1. hexagonal Ba7Cu3H17 in P6_3mc, no. 186: DFT (r2SCAN) magnetic moment 0.0 Bohr magnetons per atom
2. NbMoO5Cl in Pm: r2SCAN+rVV10 D_calc 4.05 g/cc, energy relative to competing phases 47 meV atom⁻¹, cohesive energy per atom 5.82 eV per atom
3. TiTc2O6 in C2/m: DFT (r2SCAN) D_calc 6.04 g/cc, energy relative to competing phases 37 meV atom⁻¹
4. tetragonal CsLiCdTe2 in P4_2/mmc, no. 131: DFT (r2SCAN) volume 35 Å³ per atom
5. tetragonal sodium indate in I-42d, no. 122: DFT-PBE calculated band gap 1.5 eV; vs experiment: NaInO2 (layered structure): band gap = 3.9 eV
6. triclinic SbB3O6 in P1, no. 1: DFT-PBE calculated band gap 4.7 eV
7. tetragonal CaMnAs in P4/nmm, no. 129: DFT-PBE largest atomic magnetic moment 2.92 μ_B, magnetic polarization J 0.00 T, magnitude of the spin polarization at the Fermi level 0.0 %, energy change from FM to the most stable non-FM ordering -69 meV per magnetic atom
8. triclinic LiFe2O3 in P-1, no. 2: hybrid DFT (HSE06) E_form -1.8 eV per atom
9. hexagonal LaPtH3 in P-6m2, no. 187: DFT (r2SCAN) D_calc 8.13 g/cc, energy relative to competing phases 124 meV atom⁻¹, cohesive energy per atom 3.90 eV per atom
10. triclinic As4S7 in P1, no. 1: r2SCAN+D4 volume 30 Å³ per atom
11. Sr2Ni2GeP in Pnma: r2SCAN+rVV10 D_calc 5.27 g/cc, energy relative to competing phases 79 meV atom⁻¹, cohesive energy per atom 4.25 eV per atom, electronic density of states at the Fermi level N(EF) 0.68 per eV per atom
12. monoclinic P4S3Br2 in P2_1/m, no. 11: r2SCAN+D4 lattice energy 107.4 kJ/mol
13. rhombohedral CsSnBSe3 in R3, no. 146: r2SCAN+rVV10 D_calc 4.43 g/cc, energy relative to competing phases 259 meV atom⁻¹, cohesive energy per atom 3.59 eV per atom
14. KNa2TlBr4 in Imma: r2SCAN+rVV10 E_form -1.6 eV per atom
15. trigonal NiGa2Se4 in P-3m1, no. 164: r2SCAN+rVV10 magnetic moment 0.0 Bohr magnetons per atom
16. tetragonal Mn4Co3GaC in I4mm, no. 107: DFT (r2SCAN) volume 12 Å³ per atom
17. Li7Rh5Ir2B4 in Cmmm: DFT (r2SCAN) D_calc 7.41 g/cc, energy relative to competing phases 37 meV atom⁻¹, cohesive energy per atom 4.73 eV per atom, electronic density of states at the Fermi level N(EF) 0.26 per eV per atom
18. hexagonal Ca2YN2 in P6_3/mmc, no. 194: DFT (r2SCAN) magnetic moment 0.0 Bohr magnetons per atom
19. monoclinic Be3Ga2B2S9 in Cc, no. 9: DFT (r2SCAN) volume 17 Å³ per atom
20. chalcopyrite magnesium silicon phosphide: r2SCAN+rVV10 D_calc 2.29 g/cc, energy relative to competing phases -78 meV atom⁻¹, cohesive energy per atom 3.95 eV per atom; vs experiment: density = 2.29 g/cm³ (chalcopyrite, from lattice constants)
21. Cs2Se2 in P-62m: hybrid DFT (HSE06) calculated smallest direct band-gap energy Eg,dir 2.14 eV
22. tetragonal W3CrSi8 in P4/mmm, no. 123: DFT (r2SCAN) modulus of rigidity (G) 199.9 GPa, elastic modulus 464 GPa
23. cubic Rb2NaBF6 in Fm-3m, no. 225: r2SCAN0 volume 13 Å³ per atom
24. monoclinic Li2Pt3S4 in P2_1/c, no. 14: r2SCAN+rVV10 magnetic moment 0.0 Bohr magnetons per atom
25. In2TeS in R3m: r2SCAN+rVV10 D_calc 5.23 g/cc, energy relative to competing phases 54 meV atom⁻¹, cohesive energy per atom 3.24 eV per atom
26. tetragonal W2MnB2 in P4/mbm, no. 127: DFT-PBEsol magnetic moment 0.0 Bohr magnetons per atom
27. Cr2TeO6 in P42/mnm: r2SCAN+U transport spin polarization for the optimal current direction 0.0 %, largest altermagnetic band splitting 0.00 eV, mean altermagnetic band splitting 0.000 eV, energy by which the lowest altermagnetic ordering is favored over its best non-AM competitor -7.8 meV per magnetic atom
28. cubic Ti7Ni16Si6 in Fm-3m, no. 225: r2SCAN+rVV10 E_form -0.7 eV per atom
29. triclinic Ba8Co6Nb2O23 in P1, no. 1: r2SCAN+U E_form -2.4 eV per atom
30. Li2Rh2Be15 in P-6m2: DFT-PBE magnetic moment 0.0 Bohr magnetons per atom
31. NpCo2Si2 in I4/mmm: DFT (r2SCAN) magnetic moment 0.0 Bohr magnetons per atom
32. orthorhombic RbNb2O4 in Cmc2_1, no. 36: DFT-PBEsol magnetic moment 0.0 Bohr magnetons per atom